First-principles data

r2SCAN gives tetragonal La2Ir3AlSi4 [P-4m2, tetragonal] a theoretical SOC-corrected band gap of 0.00 eV. r2SCAN predicts that orthorhombic ThRe4P2 [Cmmm, orthorhombic] has a theoretical SOC-corrected band gap of 0.00 eV. r2SCAN+rVV10 predicts that hexagonal Ba2PdCuBi2 [P-6m2, hexagonal] has a theoretical SOC-corrected band gap of 0.00 eV. r2SCAN predicts that Nd2RuOsP2O2 [P-4m2] (remark: 4f levels left out) has a theoretical SOC-corrected band gap of 0.00 eV. r2SCAN gives rhombohedral Pa2TeS [R-3m, rhombohedral] a theoretical SOC-corrected band gap of 0.00 eV. In the lab, SnTe (Fm-3m) shows a band gap of 0.3 eV (0 K). HSE06 gives hexagonal SnTe [P6_3/mmc, hexagonal] a theoretical SOC-corrected band gap of 0.00 eV. r2SCAN+rVV10 predicts that monoclinic PaSe2I2 [C2/m, monoclinic] has a theoretical SOC-corrected band gap of 0.12 eV. HSE06 gives rhombohedral Y2GeTe [R3m, rhombohedral] a theoretical SOC-corrected band gap of 0.00 eV. r2SCAN gives orthorhombic PdPtZn6 [Fmmm, orthorhombic] a theoretical SOC-corrected band gap of 0.00 eV. r2SCAN predicts that cubic ZrFe4Sb [F-43m, cubic] has a theoretical SOC-corrected band gap of 0.00 eV. r2SCAN gives cubic Y12Fe6Bi [Im-3, cubic] a theoretical SOC-corrected band gap of 0.00 eV. r2SCAN predicts that cubic CuTa4Te4Se4 [F-43m, cubic] has a theoretical SOC-corrected band gap of 0.00 eV. r2SCAN gives Fe2Pd8Te [C2/m] a theoretical SOC-corrected band gap of 0.00 eV. r2SCAN gives triclinic Y4Pt9Al24 [P-1, triclinic] a theoretical SOC-corrected band gap of 0.00 eV. HSE06 gives orthorhombic AuRhSnS3 [Cmcm, orthorhombic] a theoretical SOC-corrected band gap of 0.00 eV. HSE06 gives monoclinic La4GeSb2Se [P2/m, monoclinic] a theoretical SOC-corrected band gap of 0.00 eV. As measured, BiPtTe (pyrite type) has a band gap of 0 eV (a metal, no gap). HSE06 predicts that cubic BiPtTe [P2_13, cubic] has a theoretical SOC-corrected band gap of 0.00 eV. HSE06 predicts that rhombohedral La6TeBr8 [R-3, rhombohedral] has a theoretical SOC-corrected band gap of 0.00 eV. HSE06 gives hexagonal Y4BiAs3 [P6_3/mmc, hexagonal] a theoretical SOC-corrected band gap of 0.00 eV. r2SCAN+rVV10 predicts that orthorhombic Ag2SbS3 [Imm2, orthorhombic] has a theoretical SOC-corrected band gap of 0.00 eV. HSE06 predicts that La4SnSe2S [Imma] has a theoretical SOC-corrected band gap of 0.00 eV. r2SCAN predicts that monoclinic GdY3Au4 [Pm, monoclinic] has a theoretical SOC-corrected band gap of 0.00 eV. r2SCAN predicts that CaPt2Sn4 [Pnma] has a theoretical SOC-corrected band gap of 0.00 eV. r2SCAN gives orthorhombic SrPdPtGa5 [Imm2, orthorhombic] a theoretical SOC-corrected band gap of 0.00 eV. r2SCAN gives tetragonal LaPt2Ga2 [I4/mmm, tetragonal] a theoretical SOC-corrected band gap of 0.00 eV. r2SCAN gives tetragonal Ta2RhCu [P4mm, tetragonal] a theoretical SOC-corrected band gap of 0.00 eV. HSE06 predicts that CaTa4O8 [Cm] has a theoretical SOC-corrected band gap of 0.00 eV. r2SCAN predicts that tetragonal Ta6WFe [I4/mmm, tetragonal] has a theoretical SOC-corrected band gap of 0.00 eV. r2SCAN+rVV10 predicts that trigonal La3SbTe2 [P-3m1, trigonal] has a theoretical SOC-corrected band gap of 0.00 eV. r2SCAN predicts that cubic CaAu4Bi [F-43m, cubic] has a theoretical SOC-corrected band gap of 0.00 eV. r2SCAN gives Hf4Co3Ni [R-3m] a theoretical SOC-corrected band gap of 0.00 eV. r2SCAN predicts that tetragonal MgTa2Ru5B2 [P4/mbm, tetragonal] has a theoretical SOC-corrected band gap of 0.00 eV.